Computed values

1. CaSn2Sb (space group P4/mmm): r²SCAN lowest q = 0 optical phonon frequency ν_opt (minus sign if imaginary) 30.75 cm⁻¹
2. InAl2B2N5 (space group Imm2), +3% [001] uniaxial strain, lateral dimensions fixed: SOGGA11 E(ε) − E(0) 10.77 meV/atom, uniaxial tensile stress (negative in compression) 12.77 GPa
3. Cd3Pb2STe4 (space group R3m): PET-OMAD-S (machine-learned potential) V/N 35.9 Å3/atom
4. Ti4CN3 (space group R-3m): GFN1-xTB (tight binding) V/N 9.4 Å3/atom